First-principles data

Q: What does r²SCAN+rVV10 give for a bilayer of α-In2Se3-type Al2Se3 (fourfold side down) on α-In2Se3-type Al2Se3 (fourfold side up) sliding from AcBbA BaAcB to AcBbA CbBaC stacking (sites labeled bottom to top, uppercase for anions and lowercase for cations) (remark: not checked against measurements)?
A: The lattice constant (fixed at the lone layer's) is 3.748 Å, the magnitude of the electrostatic potential step across a lone α-In2Se3-type Al2Se3 layer on this lattice is 1.949 V, the interlayer binding energy (in AcBbA CbBaC stacking) is 14.86 meV/Å² and the peak interlayer shear stress (out of AcBbA CbBaC stacking) is 263 MPa.

Q: What does optB86b-vdW give for a bilayer of PtSSe (Se-Pt-S from the bottom) on PtSSe (S-Pt-Se from the bottom) sliding from AbC AcB to AbC BaC stacking (sites labeled bottom to top, uppercase for anions and lowercase for cations) (remark: not checked against measurements)?
A: The lattice constant (fixed at the lone layer's) is 3.625 Å, the change in the electrostatic potential step (vacuum above minus below) is -165.4 mV, the switchable 2D polarization (half the magnitude of the change in the vertical dipole per area) is 0.732 pC/m, the 2D elastic constant C11 of one layer is 77.1 N/m and the 2D elastic constant C12 of one layer is 21.2 N/m.

Task: estimate the r²SCAN+rVV10 result for a parallel CdCl2-on-ZrSe2 bilayer undergoing a sliding-induced stacking transition from AbC AbC to AbC BcA (sites labeled bottom to top, uppercase for anions and lowercase for cations, strained to the same lattice parameter) (remark: not checked against measurements).
Answer: lattice constant 3.798 Å, biaxial strain of the ZrSe2 layer 0.19 %, biaxial strain of the CdCl2 layer -0.37 %, change in the electrostatic potential step (vacuum above minus below) -40.2 mV, switchable 2D polarization (half the magnitude of the change in the vertical dipole per area) 0.178 pC/m and interlayer binding energy (in AbC AbC stacking) 13.71 meV/Å²

Task: estimate the rev-vdW-DF2 result for a bilayer of H-WSTe (S-W-Te from the bottom) sliding from AbA BaB to AbA CbC stacking (sites lettered from the bottom, anions in capitals) (remark: not checked against measurements).
Answer: lattice constant (fixed at the lone layer's) 3.346 Å

Task: estimate the DFT-LDA result for In2SeTe2 quintuple layer of α-In2Se3 type (Te-In-Te-In-Se from the top) (relaxed from a polar start, tetrahedral metal below and octahedral metal above) (remark: not checked against measurements; another form is lower than the polar one).
Answer: lattice constant 4.157 Å

Task: estimate the optB86b-vdW result for an AbbA-BccB-CaaC-BccB-stacked 4-layer GaS (sites labeled bottom to top, uppercase for anions and lowercase for cations) (remark: not checked against measurements).
Answer: lattice constant (fixed at the lone layer's) 3.592 Å, electrostatic potential step (vacuum above minus below) -16.0 mV and out-of-plane 2D polarization (positive upward) -0.142 pC/m

Q: What does DFT-LDA give for the ZrSSe/ZrSe2 heterobilayer (ZrSSe on top, ordered Se-Zr-S from the bottom) under interlayer sliding from AbC AcB to AbC BaC stacking (sites labeled bottom to top, uppercase for anions and lowercase for cations, strained to the same lattice parameter) (remark: not checked against measurements)?
A: The lattice constant is 3.682 Å.